| Crystal | Symmetry | Method | Result |
|---|---|---|---|
| Ge2MgNd2 | P4/mbm | DFT-r2SCAN | magnitude of C_Q(Ge) 42.3 MHz; Ge NQR frequency ν_NQR (highest line) 6.48 MHz |
| SbF3 | Ama2 | r2SCAN with spin–orbit coupling | energy separation of the spin-split valence bands 24 meV; spin-splitting parameter α of the valence band 0.12 eV Å; conduction-band spin splitting Δ_c 230 meV; k-linear conduction-band spin-splitting coefficient 0.99 eV Å |
| K3Np2PuTe6 | C2/m | r2SCAN+rVV10 shifted to the HSE06 gap | index of refraction for b-polarized light (589 nm) 2.27; principal refractive index at 589 nm (4° from a) 2.46; n (λ = 589 nm, E nearly ⊥ ab) 2.43 |
| Ag6Ga8Zn | R-3 | DFT-r2SCAN | spectral reflectance R(λ) at 450 nm 74 %; spectral reflectance R(λ) at 550 nm 74 %; spectral reflectance R(λ) at 633 nm 73 %; spectral reflectance R(λ) at 650 nm 73 % |
| HoLa2Se6Tl3 | C2/m | r2SCAN+rVV10 | energy separation ΔE to the next valence band 0.99 eV |
| SrAl2Sn2 | I4/mmm | DFT-r2SCAN | L* (CIELAB colour) 81; CIELAB a* -3; CIE b* -4; C* 5 |
| In3KS5 | C2/m | DFT-r2SCAN | shortest In–S bond length 2.47 Å; shortest K–S bond length 3.20 Å |
| CaSn2Y2 | P4/mbm | DFT-r2SCAN | avg. Bader charge (Y) 1.32 e; avg. Bader charge (Sn) -1.90 e |
| RhTbZn | Pnma | DFT-r2SCAN | Tb 5d orbital occupancy per atom 2.2; Tb 5d-band center vs. E_F (occupied states) -2.52 eV; Rh 4d orbital occupancy per atom 8.6; Rh 4d-band center vs. E_F (occupied states) -2.39 eV; Zn 3d orbital occupancy per atom 9.9; Zn 3d-band center vs. E_F (occupied states) -7.27 eV |
| C7H7IO | Pca2_1 | r2SCAN+rVV10 | avg. Bader charge (C) 0.09 e; avg. Bader charge (H) 0.06 e; avg. Bader charge (O) -1.17 e; avg. Bader charge (I) 0.12 e |
| C23H28N2O5 | C2 | r2SCAN+rVV10 | average Bader volume per C atom 9.2 Å3; average Bader volume per H atom 6.5 Å3; average Bader volume per O atom 16.2 Å3; average Bader volume per N atom 13.8 Å3 |
| Ba2CdRuO6 | C2/m | DFT-r2SCAN | shortest Ru–O bond length 1.91 Å; shortest Cd–O bond length 2.24 Å; shortest Ba–O bond length 2.79 Å |
| Ag14AuSn | Amm2 | DFT-r2SCAN | PDOS(E_F) of silver 4d orbitals per eV per atom of Ag 0.045; PDOS(E_F) of gold 5d orbitals per eV per atom of Au 0.085; PDOS(E_F) of tin 5s orbitals per eV per atom of Sn 0.10; PDOS(E_F) of tin 5p orbitals per eV per atom of Sn 0.61 |
| Fr3VOF5 | I4mm | DFT-HSE06 | calculated bandgap 4.11 eV |
| CaPdPt | Imma | DFT-r2SCAN | interband ε_2 at 3 eV 11; interband ε_2 at 5 eV 4.7 |
| RbBrF2 | P63/mmc | DFT-r2SCAN | formation enthalpy -1.87 eV per atom |
| CCl18LiW6 | P1 | r2SCAN+U | elastic constant C44 6.9 GPa; elastic constant C55 7.0 GPa; elastic constant C66 8.1 GPa; elastic constant C14 -0.1 GPa; elastic constant C15 -0.3 GPa; elastic constant C16 -0.3 GPa |
| Bi2Sc6Si | P-62m | DFT-r2SCAN | inverse volume compressibility 72.4 GPa |
| C7H2F4N2O | P2_1/c | r2SCAN+rVV10 | oxygen electric field gradient (V_zz) 12.2 ×10²¹ V/m²; asymmetry parameter η of the O EFG tensor 0.79; magnitude of C_Q(O) 7.55 MHz; O NQR frequency ν_NQR (highest line) 2.07 MHz |
| CuSe7SiY3 | P6_3 | DFT-r2SCAN | electron effective mass 0.79 mₑ |
| GaRh2 | P6_3/mmc | DFT-r2SCAN | avg. Bader charge (Rh) -0.33 e; avg. Bader charge (Ga) 0.65 e |
| MgNiPt2Ti2Zn2 | P-4m2 | DFT-r2SCAN | zinc electric field gradient (V_zz) -1.08 ×10²¹ V/m²; asymmetry parameter η of the Zn EFG tensor 0.48; magnitude of C_Q(Zn) 3.19 MHz; Zn NQR frequency ν_NQR (highest line) 0.919 MHz |
| Ga3InSr2Zn4 | P-4m2 | DFT-r2SCAN | Ga 4s orbital occupancy per atom 1.5; Ga 4s-band center vs. E_F (occupied states) -6.19 eV; Ga 4p orbital occupancy per atom 3.2; Ga 4p-band center vs. E_F (occupied states) -2.28 eV |
| BiN4U3 | P4/mmm | DFT-r2SCAN | shortest U–N bond length 2.19 Å; shortest Bi–U bond length 3.48 Å |